{"compound": "YGaCO", "space_group": "R-3m", "system": "-1.5% strain applied along the [1-100] axis", "method": "DFT (PBEsol)", "remark": "without LO-TO splitting", "highest phonon wavenumber at q = 0 (without LO–TO splitting) [cm-1]": 650}
{"compound": "CsNaOsO4", "space_group": "I-4", "method": "DFT (PBEsol)", "remark": "without LO-TO splitting", "highest phonon wavenumber at q = 0 (without LO–TO splitting) [cm-1]": 888}